Simulation summary

In₄BP₅ (space group R3m, #160) was studied in HSE06, where its ΔH_f equals -0.1 eV per atom.
Within HSE06, SrCa₃Au₄P₄ (space group C2/m, #12) is found to have a cell volume per atom of 21 A^3/atom.
Within TM, cadmium carbodiimide (space group R3̄m, #166) ((112̄0) in-plane biaxial strain of +1.6%) is found to have a strain energy of 3.620 meV/atom and a ⟨σ_∥⟩ (tension positive) of 2.873 GPa.
BaYCa₂Pt (space group P4/mmm, #123) was studied in PET-OMat-S (machine-learned potential) (remark: without LO-TO splitting), where its ω_max(Γ) equals 199 cm-1.